Simulation summary

clean α-Al2O3(1-102) surface, etch step *AlBr + HBr(g) → *AlBr-Br + H (on 1 O), where Br is shared with Al (HBr splitting its H-Br bond; once the site has reacted with 1 HBr), 1.22 nm² supercell by r²SCAN+rVV10 (remark: charges from the smooth valence density) -> total Bader charge of the atoms that came from the gas (after the step, with any gaseous product gone) -0.11 e
HCOO adsorbed on Ir(211) already carrying 9.1 CO adsorbates per square nanometre, 1.09 nm² surface supercell by rev-vdW-DF2 -> net adsorbate charge (Bader partitioning of the electron density) -0.47 e, adsorption-induced work function shift Δφ -0.19 eV, highest harmonic vibrational frequency of the adsorbate 2971 1/cm
solid Ru(C9H5F3N3)2(CO)2 (C9H5F3N3 has SMILES FC(F)(F)c1cc(-c2ccccn2)[n-]n1), molecular solid, SG Pbca, 8 f.u./cell by r²SCAN+rVV10//rev-vdW-DF2 (remark: the same calculation in rev-vdW-DF2 missed its lab check on differences between like compounds) -> electronic energy change on sublimation (no vibrational terms) 188.3 kJ/mol, sublimation enthalpy at 298 K, estimated as the static lattice energy magnitude minus 2RT 183.3 kJ/mol
amorphous Ga-Zn oxide (Ga:Zn = 1:1), O atom (bonded to 2 Ga and 1 Zn; 3.32 Å from the defect) at an O vacancy holding two H (charge 0; as two H on metals; the missing O was bonded to 1 Ga and 2 Zn; nearest metals Ga at 1.8 Å, Zn at 2.0 Å, Zn at 2.1 Å, Zn at 2.8 Å and Zn at 3.7 Å) by LAK on r²SCAN geometries (remark: such values missed their lab check; a learned potential made the glass) -> ¹⁷O quadrupole coupling constant (C_Q) -4.20 MHz
gallium nitride (GaN), (Ge_{Ga} + Mg_{Ga}) complex, charge 0, C1 symmetry, local vibrational mode: the 4th highest of 4, in a phonon gap by DFT (r2SCAN) -> mode kinetic energy fraction on the defect Mg 0.38, mode kinetic energy fraction on the top contributor of 4 nearby Ga atoms 0.09, fractional contribution of a nearby gallium atom to the kinetic energy of the mode (2nd highest of 4 such contributions) 0.08, squared amplitude of the normalized mass-weighted eigenvector on a nearby Ga atom (3rd largest value among 4 such atoms) 0.07, squared amplitude of the normalized mass-weighted eigenvector on a Ge atom close to the defect 0.04, fraction of the mode's kinetic energy on a nearby Ga atom (4th largest contribution among 4 such atoms) 0.03
TaN in P-62m, dissolved Ag, rich limits set by the pure elements or spontaneous vacancies, ignoring other compounds by PBEsol on r²SCAN geometries (remark: the same calculation in r2SCAN missed its lab check; may not be converged with the cell's size; this route is in doubt) -> Q (V_Ta mechanism, equilibrium, Ta-rich, from the most stable site) 7.13 eV, equilibrium activation energy for diffusion by the Ta vacancy mechanism, relative to its most stable site (N-rich limit) 4.44 eV
amorphous ZrF4 (a-ZrF4), reaction Zr* + F* + SiH4(g) → ZrH* + SiH3F(g) at a top Zr atom (originally bonded to 6 F), surface unit cell of 1.39 nm² by RPBE//r²SCAN+rVV10 (remark: not checked against measurements; one site of one small amorphous model) -> ligand uptake energy (negative = exothermic) 0.70 eV
amorphous indium gallium oxide with an atomic In:Ga ratio of 3:1, In atom (bonded to 5 O; 2.55 Å from the defect) at interstitial H (charge +1; as a hydroxyl; nearest metals In at 2.4 Å, In at 2.6 Å, In at 2.6 Å, In at 2.8 Å and In at 2.9 Å) by LAK on r²SCAN geometries (remark: such values missed their lab check, which had only other elements; a learned potential made the glass) -> ¹¹⁵In quadrupolar coupling constant C_Q -196 MHz
rutile SnO2 in P42/mnm, Rh on Sn's site, net spin 2 μB at charge +1 and 1 μB at charge 0 by HISS (remark: this method missed its lab check) -> (+/0) charge transition level above the VBM 1.13 eV, (+/0) charge transition level below the CBM 2.92 eV
hexagonal aluminum nitride (AlN) in #186, C interstitial at a threading edge dislocation, Burgers vector 1/3⟨11-20⟩, line along [0001], glide plane (1-100), core structure: 4 ring, one defect per 10.0 Å of line by dielectric-dependent r²SCAN hybrid on r²SCAN geometries (remark: the same calculation in r2SCAN missed its lab check in Si; the clean core has a lower form, which was corrected for; the core shifts or is rebuilt, so it depends on the defects' spacing) -> defect–dislocation binding energy for q = 0, positive for attraction 4.68 eV
bare (111)-oriented nickel surface, Mo atom (in C5MoO5; bonded to 5 C and O, and to 3 Ni of the surface) of reacted Mo(CO)6 (split into C5MoO5 (on Ni) and CO (on Ni)), 1.20 nm⁻² coverage by RPBE ΔSCF on r²SCAN+rVV10 geometries (remark: not checked against measurements; other products may be lower; less sure for a transition metal in a compound) -> Mo 3d5/2 core-level shift vs. Mo bonded to 6 C in gaseous molybdenum hexacarbonyl (adsorbate-free surface work function added) -2.15 eV
triclinic ordered GeSe0.25S0.75 in #2, Pb_{Ge}, atomically ordered alloy, substitution at the 2i Wyckoff site, 3 neighbouring S atoms, average site–S distance 2.44 Å by r²SCAN+rVV10 -> dNN(Pb–S) at q = 0 2.76 angstrom, lead displacement from the lattice site in the 0 charge state 0.25 angstrom